Computed values

Hf(NH₂)(HF)F₂* formation from Hf(NH₃)F₃* on Hf/N-terminated HfN(100); optB88-vdW//rev-vdW-DF2 (remark: the same calculation in rev-vdW-DF2 missed its lab check); intrinsic activation energy of the surface step, from the adsorbed reactant 1.73 eV
reaction MoCp2* → Mo(Cp)* + (Cp)* on Mo/Si-terminated tetragonal MoSi2(110); r2SCAN+rVV10//rev-vdW-DF2 (remark: the same calculation in rev-vdW-DF2 missed its lab check); intrinsic activation energy of the surface step, from the adsorbed reactant 0.72 eV
reaction chd* → cyclo[CH2CHCHCHCHCH]* + H* on Mo(110) precovered with 1.7 PhEt per nm², 1.75 nm² cell, PhEt: ethylbenzene, chd: 1,3-cyclohexadiene; rev-vdW-DF2 (remark: this method missed its lab check on clean surfaces' barriers; the layer rearranges into a higher form than its reference, and a lower one may exist; the search may have missed a lower arrangement of the layer); intrinsic activation energy of the surface step, from the adsorbed reactant 0.30 eV
reaction Zr(CH3)2Cp2* → Zr(cyclo[CCHCHCHCH])(CH3)2(Cp)* + H* on Si-terminated ZrSi2(021) (axes c < a < b); RPBE//rev-vdW-DF2 (remark: a lower path, on which other bonds change too, may exist); intrinsic activation energy of the surface step, from the adsorbed reactant 1.75 eV; ETS relative to the gas-phase reactant 1.83 eV
Al(CH₃CH(CH₂)CH₃)3I* ⟶ Al(CH₃CH(CH₂)CH₃)2I* + CH₃CH(CH₂)CH₃* over Al-terminated D023-ZrAl₃(110); RPBE//rev-vdW-DF2 (remark: an adsorbate has partly split; an earlier saddle may be higher; the saddle is mainly another motion than the bond's breaking); intrinsic activation energy of the surface step, from the adsorbed reactant 1.08 eV
surface reaction RhCl(PF₃)₂_ads → Rh(PF₃)₂_ads + Cl_ads on single-crystal Rh(100); optB88-vdW//rev-vdW-DF2 (remark: the same calculation in rev-vdW-DF2 missed its lab check; a bond is so stretched that an adsorbate may be little more than its pieces; it probably has a faster way to split); intrinsic activation energy of the surface step, from the adsorbed reactant 0.22 eV
the reaction SiHCl3* → SiCl3* + H* on Si-terminated C54-TiSi2(111) precovered with 8.8 Br per nm², 1.36 nm² cell; RPBE//rev-vdW-DF2 (remark: the surface itself rearranges; the layer has a lower arrangement that the search missed; the search may have missed a lower arrangement of the layer; may include a further rebuilding of the surface; the layer is metastable; the reactant is unbound in this method, so this means little); intrinsic activation energy of the surface step, from the adsorbed reactant 2.23 eV
surface reaction CH₂CHCH_ads → C₂H₂_ads + CH₂_ads at the Co/Si-terminated (110) surface of CoSi₂; RPBE//rev-vdW-DF2; intrinsic activation energy of the surface step, from the adsorbed reactant 1.29 eV
dissociation of adsorbed CH₃CH(CH₃)CH₃ into adsorbed CH₃CH(CH₂)CH₃ and H on the Al/Ru-terminated RuAl(110) surface; optB88-vdW//rev-vdW-DF2 (remark: the same calculation in rev-vdW-DF2 missed its lab check); intrinsic activation energy of the surface step, from the adsorbed reactant 0.79 eV; ETS relative to the gas-phase reactant 0.13 eV
reaction Ni(CH2CHCH2)(Cp)* → Ni(CH2CHCH2)* + (Cp)* on Ni/Si-terminated NiSi(010) (axes b < a < c); rev-vdW-DF2 (remark: this method missed its lab check); intrinsic activation energy of the surface step, from the adsorbed reactant 0.19 eV; ETS relative to the gas-phase reactant -2.48 eV
the reaction HCO* → CH* + O* on Al-terminated Ni2Al3(10-11); RPBE//rev-vdW-DF2; intrinsic activation energy of the surface step, from the adsorbed reactant 0.71 eV
reaction Ru(EtCp)2* → Ru(EtCp)* + (EtCp)* on Ru(10-15) precovered with 5.9 O per nm², slab area 1.69 × 10⁻¹⁴ cm² per cell; rev-vdW-DF2 (remark: this method missed its lab check on clean surfaces' barriers; the layer rearranges into a higher form than its reference, and a lower one may exist; an adsorbate's ring lies on the surface, and has nearly left its metal; an adsorbed state may be short-lived; the search may have missed a lower arrangement of the layer); intrinsic activation energy of the surface step, from the adsorbed reactant 0.51 eV
dissociation of adsorbed O₂ into 2 O adatoms on Ir(111) at a Cp coverage of 1.9 nm⁻², slab area 1.61 × 10⁻¹⁴ cm² per cell; RPBE//rev-vdW-DF2 (remark: an adsorbed state may be short-lived; the layer has a lower arrangement that the search missed); intrinsic activation energy of the surface step, from the adsorbed reactant 0.07 eV
reaction Pt(CH3)2(Cp)* → Pt(CH3)(Cp)* + CH3* on Pt(111); RPBE//rev-vdW-DF2 (remark: an adsorbate's ring lies on the surface, and has nearly left its metal); intrinsic activation energy of the surface step, from the adsorbed reactant 0.82 eV
the reaction Al(CH2CHCH2)* → Al* + CH2CHCH2* on Al-terminated NiAl(100); RPBE//rev-vdW-DF2 (remark: the saddle has no imaginary mode on a rigid slab; the barrier may be too low, as DFT didn't follow the whole path; the top lies below the separated reactants or products); intrinsic activation energy of the surface step, from the adsorbed reactant -0.01 eV
O loss from MoO₂Br₂* to give MoOBr₂* and O* on the Si-terminated (110) facet of Mo₃Si already carrying 5.9 I adatoms per nm², slab area 1.35 × 10⁻¹⁴ cm² per cell; r2SCAN+rVV10//rev-vdW-DF2 (remark: the same calculation in rev-vdW-DF2 missed its lab check on clean surfaces' barriers; the layer rearranges into a higher form than its reference, and a lower one may exist); intrinsic activation energy of the surface step, from the adsorbed reactant 0.42 eV; ETS relative to the gas-phase reactant -0.48 eV; difference in gas-referenced transition-state energy between the covered and clean surfaces (covered − clean) 2.32 eV